{"formula": "O-vacancy defect in low-density a-InGaZnO4 (5.24 g cm⁻³)", "case": "168-atom model no. 1", "xc": "HISS + transition-state theory with r2SCAN prefactors", "remark": "a learned potential made the glass; not checked against measurements; corrected for the glass's own relaxation", "log10 of the defect diffusion coefficient in cm²/s at 100 °C, with the Fermi level at the CBM and trapping at charge 0": -36.9}